First-principles data

Task: estimate the rev-vdW-DF2 result for Mo/Si-terminated tetragonal MoSi2(110) with adsorbed cyclo[CH(SiH3)CHCHCHCH] (remark: some starts fell apart, so it may be short-lived).
Answer: longest C-C bond length in the adsorbate 1.54 Å